First-principles data

4H-CSi, La-for-Si substitution (La_Si), site 2a, first coordination shell 4 × C, average site–C distance 1.88 Å by hybrid DFT (HSE06) (remark: not checked against measurements) -> minimum stable charge q_min -1 e